Calculated properties

HfRhNiZn [I-4m2], (100) surface, 4.0 Å film / r2SCAN / surface energy 2.01 J/m²
CoCu2Al4 (11-20) [R-3m], 4.1 Å thick film / EAM (force field) / surface energy 1.49 J/m²